First-principles data

1. scandium titanium arsenide (ScTi2As) in Cmcm: r2SCAN density 4.940 g/cm³, mean distance to the nearest neighbour 2.647 Å, lattice constant a 3.595 Å, lattice constant b 10.08 Å, lattice constant c 8.002 Å, mean distance from the Ti site to its 10 nearest neighbours 2.912 Å
2. CsCl-type lanthanum phosphide: r2SCAN density 5.816 g/cm³, mean distance to the nearest neighbour 3.158 Å, lattice constant a 3.647 Å, mean distance from the P site to its 8 nearest neighbours 3.158 Å [expt.: LaP (cubic, Fm-3m): density = 5.18 g/cm³ (theoretical density)]
3. scandium tin oxide (Sc2SnO) in P63/mmc: r2SCAN density 5.567 g/cm³, mean distance to the nearest neighbour 2.447 Å, lattice constant a 3.294 Å, lattice constant c 14.26 Å, mean distance from the Sn site to its 12 nearest neighbours 3.160 Å
4. Mn-Au-Li compound MnAu6Li in C2/m: PBEsol density 16.05 g/cm³, mean distance to the nearest neighbour 2.795 Å, lattice constant a 9.117 Å, lattice constant b 3.963 Å, lattice constant c 7.905 Å, β of the conventional cell 115.7 °
5. ZnBr2 (zinc bromide) in P-3m1: rev-vdW-DF2 density 4.927 g/cm³, mean distance to the nearest neighbour 2.633 Å, lattice constant a 3.760 Å, lattice constant c 6.199 Å, mean distance from the Zn site to its 6 nearest neighbours 2.633 Å [expt.: ZnBr2 (orthorhombic): density = 4.22 g/cm³ (295 K)]
6. carbon dioxide-III in Cmce: HSE06+D3 density 1.606 g/cm³, mean distance to the nearest neighbour 1.162 Å, lattice constant a 5.583 Å, lattice constant b 4.968 Å, lattice constant c 6.561 Å, mean distance from the O site to its first shell of neighbours 1.162 Å [expt.: CO2 (solid, Pa-3): density = 1557 kg/m³ (198 K)]
7. In8P3Sb5 in Cm, Cm order with 42% unlike pairs: r2SCAN density 5.361 g/cm³, mean distance to the nearest neighbour 2.678 Å, lattice constant a 14.77 Å, lattice constant b 4.465 Å, lattice constant c 15.46 Å, β of the conventional cell 100.2 °
8. ScGeNO2 in Imma: HSE06 density 5.454 g/cm³, mean distance to the nearest neighbour 1.949 Å, lattice constant a 5.190 Å, lattice constant b 7.347 Å, lattice constant c 5.225 Å, mean distance from the Ge site to its 6 nearest neighbours 1.918 Å
9. barium platinum oxide (BaPt4O8) in R-3m: r2SCAN density 8.254 g/cm³, mean distance to the nearest neighbour 2.090 Å, lattice constant a 6.408 Å, lattice constant c 17.75 Å, mean distance from the Pt site to its 6 nearest neighbours 2.079 Å
10. Ti2Mo2AgCu5 in P4mm: r2SCAN density 8.414 g/cm³, mean distance to the nearest neighbour 2.588 Å, lattice constant a 3.174 Å, lattice constant c 13.97 Å, mean distance from the Mo site to its first shell of neighbours 2.809 Å
11. Zn2Si in Fm-3m: r2SCAN density 5.302 g/cm³, mean distance to the nearest neighbour 2.528 Å, lattice constant a 5.838 Å, mean distance from the Zn site to its 4 nearest neighbours 2.528 Å
12. niobium titanium germanide (Nb3Ti4Ge4) in Immm: r2SCAN density 6.821 g/cm³, mean distance to the nearest neighbour 2.584 Å, lattice constant a 3.413 Å, lattice constant b 7.569 Å, lattice constant c 14.34 Å, mean distance from the Ti site to its 10 nearest neighbours 2.846 Å
13. Ca-Y-Cu compound CaYCu4 in F-43m: PBEsol density 6.420 g/cm³, mean distance to the nearest neighbour 2.741 Å, lattice constant a 7.346 Å, mean distance from the Ca site to its 16 nearest neighbours 3.079 Å
14. cobalt titanium silicide (Co2TiSi2) in I4/mmm: r2SCAN density 5.865 g/cm³, mean distance to the nearest neighbour 2.321 Å, lattice constant a 3.628 Å, lattice constant c 9.545 Å, mean distance from the Ti site to its 16 nearest neighbours 2.903 Å
15. Fe2Si8As3P5 in P1, 53% unlike-species pairs, P1 ordering: HSE06 density 4.004 g/cm³, mean distance to the nearest neighbour 2.262 Å, lattice constant a 6.100 Å, lattice constant b 6.290 Å, lattice constant c 8.635 Å
16. Fe-Hg-Al-Ga compound FeHg2Al3Ga3 in P-62m: PBEsol density 8.072 g/cm³, mean distance to the nearest neighbour 2.553 Å, lattice constant a 7.230 Å, lattice constant c 3.395 Å, mean distance from the Hg site to its 9 nearest neighbours 2.861 Å
17. MgCu4Sn in F-43m, -1.5% uniaxial strain along [001]: r2SCAN density 7.762 g/cm³, mean distance to the nearest neighbour 2.589 Å, shortest distance from Cu to its first shell of neighbours 2.450 Å, longest distance from Cu to its first shell of neighbours 2.497 Å, mean transverse strain 0.469 %
18. MgHg6S7 in R3m: HSE06 density 6.739 g/cm³, mean distance to the nearest neighbour 2.540 Å, lattice constant a 4.172 Å, lattice constant c 71.22 Å, mean distance from the Hg site to its 4 nearest neighbours 2.563 Å
19. La-Ir-Ag compound La2Ir2Ag in Cmmm: PBEsol density 11.04 g/cm³, mean distance to the nearest neighbour 2.795 Å, lattice constant a 4.058 Å, lattice constant b 14.44 Å, lattice constant c 3.955 Å, mean distance from the Ir site to its 9 nearest neighbours 2.914 Å
20. As2Sb2Se3Te3 in Imm2: r2SCAN density 6.127 g/cm³, mean distance to the nearest neighbour 2.809 Å, lattice constant a 4.038 Å, lattice constant b 6.096 Å, lattice constant c 22.31 Å, mean distance from the As site to its 6 nearest neighbours 2.986 Å
21. Mn4Fe in I4/m: r2SCAN density 8.321 g/cm³, mean distance to the nearest neighbour 2.423 Å, lattice constant a 6.081 Å, lattice constant c 2.975 Å, mean distance from the Mn site to its 14 nearest neighbours 2.591 Å
22. C10H4Sb2S2 in P21/c: r2SCAN+D3(BJ) density 2.910 g/cm³, mean distance to the nearest neighbour 1.373 Å, lattice constant a 3.402 Å, lattice constant b 9.061 Å, lattice constant c 16.13 Å, β of the conventional cell 97.67 °
23. Ca2CO4 in Pnma: r2SCAN density 3.022 g/cm³, mean distance to the nearest neighbour 1.656 Å, lattice constant a 10.74 Å, lattice constant b 6.775 Å, lattice constant c 4.719 Å, mean distance from the C site to its 4 nearest neighbours 1.415 Å
24. AuSbSn in R-3m: PBEsol density 9.449 g/cm³, mean distance to the nearest neighbour 2.819 Å, lattice constant a 4.474 Å, lattice constant c 26.61 Å, mean distance from the Au site to its 8 nearest neighbours 2.941 Å